DFT results

[r²SCAN+rVV10] Cs3KCd2Cl8 (P-3m1): electric field gradient Vzz at K = -1.68 ×10²¹ V/m², potassium electric field gradient (EFG) asymmetry parameter = 0.00, magnitude of CQ(K) = 2.45 MHz, highest NQR transition frequency for K = 1.23 MHz, electric field gradient Vzz at Cd = -7.84 ×10²¹ V/m², cadmium electric field gradient (EFG) asymmetry parameter = 0.00
[DFT-r2SCAN] HfZr2Sb3 (Cmcm, #63): saturation magnetization = 0.015 T, degree of spin polarisation at the Fermi energy = -16 %
[r²SCAN with spin–orbit coupling] ZrSnSe4 (Cmc2_1, #36): r2SCAN band gap with spin-orbit coupling = 0.68 eV
[r²SCAN+rVV10 shifted to the HSE06 gap] C13H12AgN3O3 (P-1, #2): refractive index in the long-wavelength limit = 1.80, electronic dielectric constant = 3.23, refractive index at a wavelength of 589 nm = 1.85, long-wavelength birefringence = 0.387, Δn(589 nm) = 0.447, Vd = 19
[DFT-r2SCAN] La2Au2In (P4/mbm, #127): C_abs/V of a small sphere in water (400–700 nm) = 21 μm²/μm³, C_abs/V of a small sphere in water (700–1350 nm) = 5.9 μm²/μm³
[r²SCAN+U shifted to the HSE06 gap] double perovskite Bi2FeCrO6: refractive index in the long-wavelength limit = 2.49, electronic dielectric constant = 6.20, refractive index at a wavelength of 589 nm = 2.65, long-wavelength birefringence = 0.077, Δn(589 nm) = 0.106, optical absorption edge at 1 μm⁻¹ (direct transitions only) = 2.77 eV
[r²SCAN+rVV10] Tl5Nb2S4Cl9 (Immm): hole mass along the a-axis = 0.83 m_0, hole mass parallel to the c-axis = 17 m_0, effective hole mass parallel to b = 43 m_0
[DFT-r2SCAN] CrCo5Pt6 (Immm, #71): bare plasma frequency ωpl = 4.67 eV, rms band velocity at the Fermi level = 4.08 ×10⁵ m/s, interconnect figure of merit ρλ = 11.7 ×10⁻¹⁶ Ω m², minimum plasma frequency = 4.27 eV, largest principal plasma frequency = 5.03 eV, product of bulk resistivity and mean free path (ρ0λ) along the optimal axis = 10.1 ×10⁻¹⁶ Ω m²
[DFT-r2SCAN] Co2FeSi (P4/mmm): imaginary dielectric function ε2 (interband only) at 3 eV = 16, imaginary dielectric function ε2 (interband only) at 5 eV = 7.9
[r²SCAN+rVV10] TlBaSeBr (R-3m, #166): electron DOS effective mass = 3.2 m_0, conduction-band effective DOS at room temperature = 1.5e+20 cm^-3, ΔE to next CB = 0.96 eV, hole effective mass = 3.5 m_0, hole density-of-states effective mass = 7.0 m_0, VB effective density of states at room temperature = 4.7e+20 cm^-3
[DFT-r2SCAN] TlCoZrS3 (P2_1/m, #11): energy separation to the next valence band of the same spin = 0.00 eV
[r²SCAN+rVV10] Ca2LaAgTe4 (P2/m, #10): effective hole mass parallel to b = 0.36 m_0, effective hole mass mh parallel to [101] = 0.92 m_0, mh* at 2° from [10−1] = 8.4 m_0